Crystal, Space group, System, Theory, Remark, Result
amorphous WO3 with 4.1 OH per nm² (a model of tungsten's native oxide), -, "(cyclopentadienyl)trimethoxohafnium adsorbed, 1.46 nm² cell, gas at 10 Pa", transition-state theory on ωB97M-V//r2SCAN+rVV10, not checked against measurements; a structure isn't fully relaxed; one patch of a glass that a learned potential made; the adsorbed molecule has a nearly broken bond, "log10 of the equilibrium fractional coverage by the intact molecule at 250 °C, ignoring reactions -0.9"
a-InGaZnO4, -, "O atom (neighbours Ga at 1.86 Å (which has 3 O), Ga at 1.86 Å (4 O), In at 2.33 Å (5 O), Zn at 2.45 Å (5 O); 2.56 Å from the defect) at an O vacancy (charge +1; the missing O was bonded to 2 In and 1 Ga; nearest metals In at 1.7 Å, Ga at 1.9 Å, In at 2.3 Å, Ga at 3.7 Å and Ga at 3.7 Å)", LAK on r2SCAN geometries, a learned potential made the glass; this form is never the stable one in HSE06, N_s↑ − N_s↓ in the atom's PAW sphere 0.006 electrons; spin-up minus spin-down p occupancy of the atom's PAW sphere 0.048 electrons
TiN (titanium nitride), Fm-3m, (110) equi-biaxial tensile straining with free Poisson relaxation perpendicular to the plane, DFT (PBEsol), past the first instability in r2SCAN, in-plane Cauchy stress (σ_1 + σ_2)/2 under 10% biaxial strain 43.6 GPa; in-plane Cauchy stress (σ_1 + σ_2)/2 under 12% biaxial strain 48.7 GPa; in-plane Cauchy stress (σ_1 + σ_2)/2 under 14% biaxial strain 52.8 GPa; in-plane Cauchy stress (σ_1 + σ_2)/2 under 16% biaxial strain 56.0 GPa; in-plane Cauchy stress (σ_1 + σ_2)/2 under 18% biaxial strain 58.3 GPa; in-plane Cauchy stress (σ_1 + σ_2)/2 under 20% biaxial strain 59.9 GPa
bcc molybdenum, -, "v_Mo-mediated Pt_Mo diffusion, path: the lowest for long-range travel", RPBE, -, activation energy for migration 1.31 eV
amorphous ternary oxide containing indium and gallium in a mole ratio of 3 to 1, -, "O atom (bonded to 2 In and 1 Ga; 2.12 Å from the defect) at interstitial H (charge +1; as a hydroxyl; nearest metals Ga at 2.5 Å, In at 2.7 Å, Ga at 2.9 Å, Ga at 3.2 Å and In at 3.2 Å)", DFT (r2SCAN), "not checked against measurements; a learned potential made the glass; without the cell's charged background, about 0.2 eV higher per unit of positive charge; with the core hole its sign may differ", initial-state O 1s core-level shift (CLS) from the mean O binding energy in the defect-free film -0.03 eV; defect-induced initial-state shift in the O 1s binding energy of the same atom 0.32 eV
clean p(2×2)-reconstructed Si(100) surface with asymmetric (buckled) dimers after uptake of 6.8 HCl/nm², -, "removal of one surface atom as SiCl4(g), cell area 1.18 nm²", rev-vdW-DF2//r2SCAN+rVV10, "not checked against measurements; a rebuilt layer, which a real surface needn't reach; an upper bound", "energy required for removal at the least strongly held site found, any ligands being taken from the surface 2.78 eV"
O2 molecule at an interstitial site in amorphous InGaZnO with an In:Ga:Zn ratio of 1:1:4, -, "charge -1, as a superoxide ion, with O bonded to Zn at 2.14 Å, In at 2.32 Å, and O bonded to Zn at 2.18 Å, Zn at 2.19 Å", DFT (r2SCAN), a learned potential made the glass, O–O bond length 1.345 Å; highest harmonic vibrational frequency of the defect atoms (host fixed) 1067 cm^-1; avg. Bader charge per atom of that O -0.45 e
gaseous CoS⁻, -, "quintet, anion of: cobalt monosulfide", B2GP-PLYP-D3(BJ)//ωB97X-D3(BJ), "the triplet is spin-contaminated, so the true gap may differ much; a ground state's spin is unsure", electronic energy of the triplet state with respect to the quintet state 0.27 eV